Computed values

| Compound | Space group | Case | Method | Result |
|---|---|---|---|---|
| YNbCS | R3m | at 6 GPa | r2SCAN | density of states within about 0.2 eV of the Fermi level 0.244 states/eV per atom; mean Fermi velocity 3.428 10⁵ m/s |
| orthorhombic Sb2TiAlO6 | Pmm2 | - | r2SCAN | density of states within about 0.2 eV of the Fermi level 0.127 states/eV per atom; spin polarisation near the Fermi level 68.10 %; largest spin moment on one atom 0.629 μB |
| monoclinic TaNbN | Cm | +0.8% (001) biaxial strain | PBEsol | calculated band gap 0.0 eV |
| orthorhombic ordered Ba0.75Sr0.25Si2 | Cmmm | +1.6% (001) biaxial strain | PBEsol | longest distance from Sr to its first shell of neighbours 3.475 Å; strain normal to the (001) plane -1.361 % |